[DFT (r2SCAN)] Cs1 F6 Ni2 (Fd-3m), (1 1 1) face, outermost layer 3 F, subsurface 3 Ni: E_vac − EF = 6.42 eV
[hybrid DFT (HSE06)] quartz-type GeO2, hafnium–yttrium defect pair (Hf_Ge–Y_Ge) (remark: the host may rearrange around Hf_Ge–Y_Ge(+1); a lower state of Hf_Ge–Y_Ge(+1) may be missing; the host may rearrange around Hf_Ge–Y_Ge(+2)): (2+/+) thermodynamic transition level above the valence band edge = 0.59 eV, (2+/+) thermodynamic transition level below the conduction band edge = 4.88 eV
[r2SCAN+rVV10 with HSE06 band edges] In1 Se3 (P1), hydrogen interstitial (H_i), at the chemical potential limit most favorable to the defect (remark: further charges may be stable): ΔEf(q = +1) with the Fermi energy at the VBM = 0.23 eV, ΔEf(q = -1) with the Fermi energy at the VBM = 2.41 eV
[r2SCAN+rVV10] Br2 La2 Pb1 (P-3m1): mean atomic volume = 35.2 Å^3/atom
[DFT (r2SCAN)] Ba2 Ga1 Sn3 (Cm), (1 0 0) face, outermost layer Ba, subsurface Ga: E_vac − EF = 1.56 eV
[r2SCAN with HSE06 band edges] B2 Cu2 S3 Se1 (C2), selenium vacancy defect (v_Se): (2+/0) thermodynamic transition level above the valence band edge = 0.52 eV, (2+/0) thermodynamic transition level below the conduction band edge = 2.05 eV, acceptor ionization energy (0/−) = 1.37 eV, (0/−) thermodynamic transition level below the conduction band edge = 1.20 eV, (−/2−) thermodynamic transition level above the valence band edge = 2.01 eV, (−/2−) thermodynamic transition level below the conduction band edge = 0.56 eV
[r2SCAN with HSE06 band edges] BaSrCu2Se2F2 (P4mm), V on Cu's site, in the growth that favours it most: ΔEf(q = -3) with the Fermi energy at the VBM = 10.62 eV
[DFT (r2SCAN)] B2 Fe5 Si1 (I4/mcm), (1 1 0) face, outermost layer 2 Fe, subsurface Fe2Si2 and, on the other side, outermost layer B, subsurface Fe4B2: mean E_surf = 2.43 J/m^2, mean direction-averaged surface stress (tensile positive) = 3.2 N/m
[hybrid DFT (HSE06)] Ag3 C6 Co1 N6 (P-31m), (0001) face, outermost layer half a layer of Ag, subsurface 3 N, from the bulk band edges: conduction band minimum below the vacuum level = 2.65 eV
[hybrid DFT (HSE06)] K-phase YSiO2N (C2/c), (0 1 0) face, outermost layer 4 O, subsurface Y, half a layer of Y and 2 Si, from the bulk band edges: conduction band minimum below the vacuum level = 0.25 eV
[DFT (r2SCAN)] wurtzite GaN (P63mc), Be on Ga's site next to Li on Ga's site: lowest total energy found for defects 4.5 Å apart minus that of the nearest pair in the -3 charge state = -0.31 eV
[r2SCAN+rVV10 with HSE06 band edges] Cs1 Hg1 Li1 S2 (Cmme), cesium vacancy defect (v_Cs) (remark: further charges may be stable): acceptor ionization energy (0/−) = 0.75 eV, (0/−) thermodynamic transition level below the conduction band edge = 2.74 eV